DFT results

Compound; Space group; Case; Theory; Remark; Result
UPdBi2; #129; -; PET-OMat-S (machine-learned potential); -; "elastic constant C44 19.17 GPa; highest zone-centre vibration of the computed cell 128.2 cm⁻¹; Poisson's ratio (Hill average) 0.353; longitudinal speed of sound in a polycrystal 2.753 km/s; transverse speed of sound in a polycrystal 1.311 km/s; elastic Debye temperature 149.5 K"
KLaBr4; P4/mmm; -; LDA+SOC; -; "elastic constant C33 40.74 GPa; elastic constant C44 7.91 GPa; Poisson's ratio (Hill average) 0.315; longitudinal speed of sound in a polycrystal 3.285 km/s; transverse speed of sound in a polycrystal 1.708 km/s; elastic Debye temperature 180.6 K"
C13H10N4S5; C2; -; rVV10; -; hole mass (harmonic mean over directions) 1.073 m_e
Bi4Te2S; #166; on the lattice of Sb4Te2S; rVV10; -; calculated band gap 0.00 eV
CdZnTe2; #115; -; HSE06+BSE; -; median energy of the optical transitions 3.982 eV
Sr2IrPtSi2; P-4m2; +3.6% shear strain between [100] and [001]; rSCAN; -; density of states within about 0.2 eV of the Fermi level 0.302 states/eV per atom
Ba3SrPb2O8; #38; -; r2SCAN; -; calculated smallest direct gap 1.747 eV
CoCrRhSe4; #8; -; r2SCAN; -; "density of states within about 0.2 eV of the Fermi level 0.363 states/eV per atom; spin polarisation near the Fermi level 53.73 %; largest spin moment on one atom 3.158 μB"
YCrB4; #65; -; PBEsol; -; density of states within about 0.4 eV of the Fermi level 0.227 states/eV per atom
niobium disulfide; #88; -; PBEsol; -; volume 20.0 Å³/atom
NiCrSb2; #194; -; MACE-MPA-0 (machine-learned potential); not the ground state; formation energy 0.06 eV/atom
La4SiGeBr4; #10; +3.6% shear strain between [100] and [010]; r2SCAN+D3(BJ); doubtful; hole mass (harmonic mean over directions) 0.893 m_e